{"formula": "AgGa4", "sg": "Ccce, orthorhombic", "xc": "LDA", "remark": "doubtful: it includes the strain energy of another functional's geometry", "formation energy per atom [eV per atom]": 0.04}
{"formula": "1T-HfS2", "sg": "P-3m1", "case": "Sn substituting for Hf, 1 in 9", "xc": "vdW-DF2", "calculated width of the largest electronic gap close to E_F [eV]": 0.256, "calculated HOMO-LUMO gap [eV]": 0.256, "measured": "undoped HfS2 (P-3m1): band gap = 1.96 eV (indirect)"}
{"formula": "(100) As2CaPd2 surface", "sg": "I4/mmm, tetragonal", "case": "6.4 Å slab", "xc": "PBEsol", "mean density of states in a window of roughly ±0.2 eV centred on E_F [states/eV per atom]": 0.394}
{"formula": "HfTiTe4", "sg": "P-3m1", "case": "neutral O interstitial, 24-atom cell", "xc": "PBE+D3(BJ)", "max. displacement of host atoms [Å]": 0.860}
{"formula": "(100) HfO4W surface", "sg": "Pmn21, orthorhombic", "case": "9.1 Å slab", "xc": "PBE", "remark": "doubtful: the cells may differ in a second way, such as a distortion that only some of them made, so their differences needn't come from the stated change", "surface energy [J m-2]": 0.94}
{"formula": "AlBa2O6Ta", "sg": "P4/mmm, tetragonal", "case": "cadmium-for-aluminum substitution (CdAl), substitution level 1/4", "xc": "PBE", "remark": "doubtful", "energy of substitution [eV]": 4.95}
{"formula": "(001) rutile F2Mn surface", "sg": "P42/mnm, tetragonal", "case": "6.6 Å slab", "xc": "PBEsol", "remark": "not the ground state", "average nearest-neighbour interatomic distance [Å]": 1.989, "slab thickness between the outermost nuclei [Å]": 4.892, "minimum interatomic distance [Å]": 1.925}
{"formula": "ordered PbS0.5Se0.5", "sg": "Pmn21, orthorhombic", "xc": "PBE", "remark": "doubtful: the gap is so narrow that the bands may be inverted", "electron effective mass m* [m₀]": 0.14}